We ran ωB97X-D3(BJ) on the gas-phase ligand exchange Cu(acac)2 + BH3 → CuH(acac) + BH2OC(CH3)(CHC(CH3)(O)) (acac: acetylacetonate) and found that its entropy of reaction at 298 K and 1 bar is 32.5 J/(mol K) and its ΣZPE(products) − ΣZPE(reactants) is 11.2 kJ/mol. We ran B3LYP-D4/C-PCM with 12 explicit outer waters on [Sn(NH3)5]²⁺ dissolved in water (roughly square pyramidal, singlet) and found that its mean tin–ammonia bond length is 2.489 Å, its total number of HBs donated to the outer solvating waters is 7 and its number of H-bonds accepted by the solute from the outer waters is 0.00. We ran r²SCAN on fcc Rh(110) slab with one H adsorbate atom per surface supercell (surface cell area 123 Å²) and found that its average Rh–H bond length between deposited atoms and the substrate is 1.85 Å. When atomic N adsorbed on amorphous SiO2 with 4.1 OH per nm² (coverage 0.69 per nm²) is calculated with r2SCAN+rVV10 (remark: one small patch, and a learned potential made the glass; the surface is metastable, as it has a lower form; a bond of the surface opens), the closest bonding distance of adsorbate N to surface Si is 1.76 Å, the closest bonding distance of adsorbate N to surface O is 1.37 Å and the shortest H-bond distance r(H···N), surface O-H donor is 1.78 Å.